Calculated properties

| crystal | symmetry | case | functional | remark | E_vac − E_VBM [eV] |
|---|---|---|---|---|---|
| Tl2ZrBr6 | - | (001) thin film, about 12 Å thick (on the ordered crystal's own axes), with Cl for the outermost Br | HSE06 | - | 7.2 |
| Cd3ZnSTe3(11-20) slab | R3m | 8.8 Å film | GGA-PBEsol | - | 5.4 |
| SrB2C2 | P4/mbm | (100) surface, 5.4 Å film | r²SCAN | - | 4.3 |
| CaLa2ThN4(100) slab | I4/mmm | 7.7 Å film | r2SCAN+D4 | - | 2.9 |
| KLiO(001) slab | Cmce | 9.6 Å film | HSE06 | - | 4.8 |
| RbAu2PSe4(001) slab | I222 | 13.1 Å film | PBEsol+D3(BJ) | - | 5.2 |
| Rb2AgRhCl6(11-20) slab | P-3m1 | 10.4 Å film | GGA-PBEsol | doubtful: this method may have relaxed the cell to another structure than the given one | 5.3 |
| TiSnS4(001) slab | P21/c | 9.1 Å film | GGA-PBEsol | - | 5.3 |
| MgLu2TiO6(11-20) slab | R-3 | 5.4 Å film | GGA-PBEsol | - | 6.2 |
| Ga3Al2P5 | Imm2 | (100) surface, 3.9 Å film | HSE06 | - | 6.3 |
| CsICl6(11-20) slab | R-3m | 5.0 Å film | HSEsol | - | 7.8 |
| Cs2KI3(11-20) slab | P-3m1 | 7.9 Å film | HSE12s | - | 5.7 |
| Sr2SbBr | I41/amd | (101) surface, 5.8 Å film | LDA | - | 3.0 |
| NaPSe3(010) slab | C2/m | 15.3 Å film | r²SCAN | - | 4.7 |
| Hf2SSe3 | - | Te substituting for Se (site 1 of 3) in a sheet, 1 in 18 | HISS | - | 6.5 |
| ordered AgCl0.5Br0.5(110) slab | I-42d | 8.5 Å film | HSE06 | - | 7.4 |
| B4PAs2Sb(010) slab | Cm | 6.8 Å film | HSE06 | - | 5.8 |
| TiVO4(010) slab | Imm2 | 7.5 Å film | r²SCAN | - | 4.9 |
| Mg2BN2Br | C2/c | (001) surface, 12.2 Å film | TASK | - | 5.9 |
| bismuth phosphate(100) slab | Cmcm | 10.5 Å film | HSE06 | - | 8.3 |
| Na2UI6 | R-3 | atomically thin sheet, 1 layer | HSE06+D3(BJ) | - | 7.3 |
| BaCaZnP2(100) slab | Cmc21 | 4.2 Å film | GGA-PBEsol | - | 2.6 |
| CrPO5 | - | point defect N_P in a sheet, 1 in 4 | r²SCAN | - | 7.6 |
| NiBi2F8 | - | neutral F vacancy (next to 2 Ni) in a sheet, 33-atom cell | r²SCAN | doubtful | 4.9 |
| Li4UO5(110) slab | I4/m | 9.5 Å film | r²SCAN | - | 5.7 |
| Sr2HgAsSb(110) slab | Cmc21 | 8.8 Å film | GGA-PBEsol | - | 2.9 |
| SrSiAs2O8 | - | (100) film, about 12 Å thick (on the ordered crystal's own axes), with Se for the outermost O | HISS | - | 7.3 |
| SnSi2Ge3 | Cmc21 | (110) surface, 7.9 Å film, hydrogen-capped | WC | - | 4.7 |
| Ge2PtS2Te2 | - | atomically thin sheet | GGA-PBEsol | - | 5.8 |
| CaOBr | C2/m | atomically thin sheet, 2 layers | LDA | - | 8.0 |
| KIrF6 | R-3m | (11-20) surface, 11.4 Å film | r2SCAN+rVV10 | - | 7.2 |
| Sb6STe8 | - | atomically thin sheet | HSE06 | doubtful | 5.5 |